Relaxed structures from a DFT study of a free-standing (001) film of 6 cation layers cut from polar orthorhombic (Pca21) ZrO2; polar axis c, with 1 × (O replaced by 2 Cl) on each face per 27 Å² cell, faces named by its polarization as cut

They can include metastable forms, forms that only their symmetry keeps from distorting, and reference structures, such as a clean host or a free molecule. Many lattices were held, and may come from another functional. Learned potentials proposed many of the starting structures, and made any amorphous part.

A film (4 Cl, 22 O and 12 Zr atoms), relaxed in r2SCAN+rVV10:
38
Lattice="5.0622 0 0 0 5.2732 0 0 0 30.4" pbc="T T F"
Cl 4.902 1.951 7.047
Cl 2.749 4.951 6.983
O 0.319 4.49 7.978
Zr 3.942 3.618 8.833
Zr 1.08 0.744 8.862
O 2.512 2.123 9.728
O 2.522 4.77 9.884
O 5.058 2.241 10.119
O 5.011 4.914 10.375
Zr 3.56 0.922 11.208
Zr 1.405 3.503 11.188
O 2.796 2.549 12.308
O 2.198 5.17 12.331
O 4.733 1.001 12.911
O 0.267 3.607 12.91
Zr 3.959 2.629 14.043
Zr 1.035 5.262 14.019
O 2.476 1.248 14.958
O 2.51 3.884 14.971
O 5.039 1.398 15.441
O 5.005 4.035 15.428
Zr 3.556 0.017 16.356
Zr 1.418 2.658 16.38
O 2.784 1.647 17.488
O 2.185 4.315 17.488
O 4.718 0.099 18.093
O 0.256 2.751 18.069
Zr 3.955 1.727 19.191
Zr 1.048 4.42 19.211
O 2.505 3.008 20.023
O 2.457 0.408 20.28
O 4.993 3.152 20.516
O 5.003 0.527 20.672
Zr 1.373 1.905 21.536
Zr 3.573 4.304 21.567
O 2.131 3.434 22.42
Cl 2.613 0.7 23.352
Cl 4.765 2.974 23.417

A film (4 Cl, 22 O and 12 Zr atoms), relaxed in r2SCAN+rVV10:
38
Lattice="5.0622 0 0 0 5.2732 0 0 0 31.3" pbc="T T F"
Cl 2.718 2.8 7.017
Cl 4.885 0.107 7.526
O 0.409 2.686 8.811
Zr 3.811 3.57 9.004
Zr 1.077 0.984 9.557
O 2.764 2.158 10.194
O 2.521 4.836 10.179
O 4.997 4.761 10.592
O 0.341 1.894 11.221
Zr 3.665 0.831 11.722
Zr 1.513 3.516 11.657
O 3.011 2.597 12.713
O 2.121 5.226 12.735
O 4.594 0.74 13.546
O 0.472 3.45 13.46
Zr 4.036 2.571 14.519
Zr 1.106 5.193 14.542
O 2.602 3.843 15.421
O 2.538 1.214 15.46
O 0.067 1.352 15.94
O 0.018 3.977 15.95
Zr 1.51 2.612 16.845
Zr 3.656 5.272 16.867
O 2.219 4.298 17.909
O 2.942 1.704 17.962
O 4.792 0.069 18.584
O 0.39 2.656 18.624
Zr 4.008 1.737 19.735
Zr 1.113 4.329 19.653
O 2.694 0.19 20.306
O 2.512 2.971 20.804
O 0.151 0.487 21.112
O 5.037 3.159 21.176
Zr 3.587 4.524 21.874
Zr 1.309 1.808 22.31
O 2.928 0.919 22.688
Cl 2.302 3.605 23.853
Cl 0.199 0.984 24.283
